DFT results

With r2SCAN+rVV10, we obtain for monoclinic Na2USb2S6 (C2/m) a formation energy relative to the convex hull of 52 meV per atom, a cohesion energy of 3.97 eV per atom, a density of 4.40 g/cm^3 and a formation energy per atom including spin-orbit coupling of -1.023 eV per atom.
With r²SCAN, we obtain for cubic MnCoIrGa (F-43m) a Mn 3d electron count per atom (filled states) of 5.6, an occupied Mn 3d band center relative to the Fermi level of -2.97 eV, a Co 3d electron count per atom (filled states) of 7.8, an occupied Co 3d band center relative to the Fermi level of -2.25 eV, an Ir 5d electron count per atom (filled states) of 8.1 and an occupied Ir 5d band center relative to the Fermi level of -3.40 eV.
Calculations on Ti2CuGe2 (C2/m) with r²SCAN yield a zz component of the Cu electric-field-gradient tensor in its principal axis system of -1.82 ×10²¹ V/m², a copper electric field gradient (EFG) asymmetry parameter of 0.81, a Cu quadrupolar coupling magnitude of 9.71 MHz and a highest NQR transition frequency for Cu of 5.36 MHz.
With r²SCAN, we obtain for monoclinic AlH7B2P2O13 (C2/c) a formation energy relative to the convex hull of 7 meV per atom, a cohesion energy of 5.02 eV per atom and a density of 2.48 g/cm^3.
Calculations on TaMnNi (Imma) with r²SCAN yield a stiffness matrix element C11 of 321 GPa, a stiffness matrix element C12 of 83.1 GPa, a stiffness matrix element C13 of 128 GPa, a stiffness matrix element C22 of 359 GPa, a stiffness matrix element C23 of 120 GPa and a stiffness matrix element C33 of 326 GPa.
With r²SCAN, we obtain for orthorhombic Sr2Al6O11 (Pnnm) an average partial charge on strontium by Bader partitioning of 1.66 e, an average partial charge on aluminum by Bader partitioning of 2.57 e and an average partial charge on oxygen by Bader partitioning of -1.70 e.
Calculations on Sr2Pd4Al5 (Pnma) with r²SCAN yield a Pd 4d electron count per atom (filled states) of 9.4, an occupied Pd 4d band center relative to the Fermi level of -3.70 eV, an Al 3p electron count per atom (filled states) of 2.3 and an occupied Al 3p band center relative to the Fermi level of -3.20 eV.
Calculations on rhombohedral Cs3K2AgBi2 (R-3m) with HSE yield a computed lowest direct bandgap of 1.48 eV, a computed SOC-corrected band gap of 0.64 eV and a computed lowest direct energy gap with spin–orbit effects of 1.05 eV.
With r²SCAN, we obtain for hexagonal Sc3IrCu2Al3 (P-62m) a L* value of 77, an a* of -1, a color parameter b* of 9 and a chroma C* of 9.
Calculations on tetragonal Co2Pd9Cu (P4/mmm) with r²SCAN yield an average partial charge on cobalt by Bader partitioning of 0.61 e, an average partial charge on palladium by Bader partitioning of -0.17 e and an average partial charge on copper by Bader partitioning of 0.29 e.
With r2SCAN+rVV10, we obtain for monoclinic C8H13ClN4O3 (C2) a Pugh's ratio B/G of 2.22, a longitudinal sound velocity of 4.92 km s⁻¹, a shear sound velocity of 2.61 km s⁻¹, a Debye sound velocity vD of 2.92 km s⁻¹, a TD of 419 K and a κ_min of 1.3 W m-1 K-1.
Calculations on monoclinic Nb5Se8 (C2/m) with r2SCAN+rVV10 yield an average partial charge on niobium by Bader partitioning of 1.37 e and an average partial charge on selenium by Bader partitioning of -0.86 e.
Calculations on tetragonal YSc2SnN (P4/mmm) with r²SCAN yield a zz component of the Sn electric-field-gradient tensor in its principal axis system of 6.07 ×10²¹ V/m², a tin electric field gradient (EFG) asymmetry parameter of 0.00, a zz component of the N electric-field-gradient tensor in its principal axis system of -0.48 ×10²¹ V/m², a nitrogen electric field gradient (EFG) asymmetry parameter of 0.00, a N quadrupolar coupling magnitude of 0.236 MHz and a highest NQR transition frequency for N of 0.177 MHz.
Calculations on tetragonal Sc2Ni3P4 (P-4m2) with r²SCAN yield a density of electronic states at εF of 0.31 per eV per atom.
With r²SCAN, we obtain for trigonal Y3ZnIn2 (P-3m1) a ρλ along the worst axis of 26.0 ×10⁻¹⁶ Ω m².
With r²SCAN, we obtain for Tb2Mg (I4/mmm) a shear modulus of 22.0 GPa, an elastic modulus (E) of 55.3 GPa, a Poisson coefficient of 0.26, a density of 6.46 g/cm^3, a bulk modulus B of 37.1 GPa and a universal anisotropic index of 3.4.